Computed values

According to DD-PBE0 on HSE06 geometries, the Sn<sub>Ga</sub>-Vac<sub>As</sub> associate in GaAs (charge +1, spin 1/2, about Cs symmetry, nucleus: As with 4 Ga at 2.44 to 2.50 Å, 2.5 Å from the atom with the most spin) (remark: this charge is never the stable one; the isotropic part lacks core polarization) has an isotropic ⁷⁵As hyperfine coupling a of 115 MHz and an axial ⁷⁵As hyperfine coupling b (A∥ = a + 2b) of 13.6 MHz.